Computed values

We ran HSE06 (relaxed in HSE06) on an O vacancy holding one H in amorphous In-Ga-Zn oxide (In:Ga:Zn = 5:1:6) (remark: a learned potential made the glass; not checked against measurements) and found that its site-to-site standard deviation of the H incorporation energy into the vacancy from H2 gas, per H, q = 0 (empty) and q = +1 (filled), E_F at the CBM is 0.33 eV and its site-to-site standard deviation of the H incorporation energy into the vacancy from H2 gas, per H, q = +2 (empty) and q = +1 (filled), E_F at the CBM is 0.47 eV.

We ran HISS on a single H trapped at an O vacancy in amorphous In–Zn–O with an In:Zn cation ratio of 1:3 (remark: a learned potential made the glass; not checked against measurements) and found that its site-to-site standard deviation of the H incorporation energy into the vacancy from H2 gas, per H, q = 0 (empty) and q = +1 (filled), E_F at the CBM is 0.32 eV and its site-to-site standard deviation of the H incorporation energy into the vacancy from H2 gas, per H, q = +2 (empty) and q = +1 (filled), E_F at the CBM is 0.38 eV.

We ran DD-PBE0 on V_O–2H complex in low-density a-InGaZnO4 (5.24 g/cm³) (remark: a learned potential made the glass; not checked against measurements) and found that its site-to-site standard deviation of the H incorporation energy into the vacancy from H2 gas, per H, q = 0 (empty) and q = 0 (filled), E_F at the CBM is 0.22 eV and its site-to-site standard deviation of the H incorporation energy into the vacancy from H2 gas, per H, q = +2 (empty) and q = 0 (filled), E_F at the CBM is 0.28 eV.

When a single H trapped at an O vacancy in amorphous In–Zn–O with an In:Zn cation ratio of 1:5 is calculated with HISS (remark: a learned potential made the glass; not checked against measurements), the site-to-site standard deviation of the H incorporation energy into the vacancy from H2 gas, per H, q = 0 (empty) and q = +1 (filled), E_F at the CBM is 0.40 eV and the site-to-site standard deviation of the H incorporation energy into the vacancy from H2 gas, per H, q = +2 (empty) and q = +1 (filled), E_F at the CBM is 0.47 eV.

We ran HSE06 (relaxed in HSE06) on two H at a single O vacancy site in amorphous In Ga Zn oxide with In, Ga and Zn in the atomic ratio 2:1:2 (remark: a learned potential made the glass; not checked against measurements) and found that its site-to-site standard deviation of the H incorporation energy into the vacancy from H2 gas, per H, q = 0 (empty) and q = 0 (filled), E_F at the CBM is 0.20 eV and its site-to-site standard deviation of the H incorporation energy into the vacancy from H2 gas, per H, q = +2 (empty) and q = 0 (filled), E_F at the CBM is 0.29 eV.

When an O vacancy holding two H in amorphous In-Zn oxide (In:Zn = 1:1) is calculated with r2SCAN (remark: a learned potential made the glass; not checked against measurements), the site-to-site standard deviation of the H incorporation energy into the vacancy from H2 gas, per H, q = 0 (empty) and q = 0 (filled), E_F at the CBM is 0.19 eV and the site-to-site standard deviation of the H incorporation energy into the vacancy from H2 gas, per H, q = +2 (empty) and q = 0 (filled), E_F at the CBM is 0.26 eV.

We ran HSE06 on two H at a single O vacancy site in amorphous In Ga Zn oxide with In, Ga and Zn in the atomic ratio 1:3:2 (remark: a learned potential made the glass; not checked against measurements) and found that its site-to-site standard deviation of the H incorporation energy into the vacancy from H2 gas, per H, q = 0 (empty) and q = 0 (filled), E_F at the CBM is 0.08 eV and its site-to-site standard deviation of the H incorporation energy into the vacancy from H2 gas, per H, q = +2 (empty) and q = 0 (filled), E_F at the CBM is 0.31 eV.

When an O vacancy holding two H in amorphous In-Ga-Zn oxide (In:Ga:Zn = 1:1:4) is calculated with HSE06 (remark: a learned potential made the glass; not checked against measurements), the site-to-site standard deviation of the H incorporation energy into the vacancy from H2 gas, per H, q = 0 (empty) and q = 0 (filled), E_F at the CBM is 0.21 eV and the site-to-site standard deviation of the H incorporation energy into the vacancy from H2 gas, per H, q = +2 (empty) and q = 0 (filled), E_F at the CBM is 0.19 eV.

We ran HSE06 (relaxed in HSE06) on hydrogen-occupied oxygen vacancy (one H) in a-In-Ga-Zn-O, metal atomic ratio In:Ga:Zn = 5:1:3 (remark: a learned potential made the glass; not checked against measurements) and found that its site-to-site standard deviation of the H incorporation energy into the vacancy from H2 gas, per H, q = 0 (empty) and q = +1 (filled), E_F at the CBM is 0.32 eV and its site-to-site standard deviation of the H incorporation energy into the vacancy from H2 gas, per H, q = +2 (empty) and q = +1 (filled), E_F at the CBM is 0.28 eV.

When hydrogen-occupied oxygen vacancy (one H) in a-In-Ga-Zn-O, metal atomic ratio In:Ga:Zn = 2:1:3 is calculated with r2SCAN (remark: a learned potential made the glass; not checked against measurements), the site-to-site standard deviation of the H incorporation energy into the vacancy from H2 gas, per H, q = 0 (empty) and q = +1 (filled), E_F at the CBM is 0.45 eV and the site-to-site standard deviation of the H incorporation energy into the vacancy from H2 gas, per H, q = +2 (empty) and q = +1 (filled), E_F at the CBM is 0.41 eV.

We ran r2SCAN on two H at a single O vacancy site in amorphous In Ga Zn oxide with In, Ga and Zn in the atomic ratio 1:3:6 (remark: a learned potential made the glass; not checked against measurements) and found that its site-to-site standard deviation of the H incorporation energy into the vacancy from H2 gas, per H, q = 0 (empty) and q = 0 (filled), E_F at the CBM is 0.23 eV and its site-to-site standard deviation of the H incorporation energy into the vacancy from H2 gas, per H, q = +2 (empty) and q = 0 (filled), E_F at the CBM is 0.26 eV.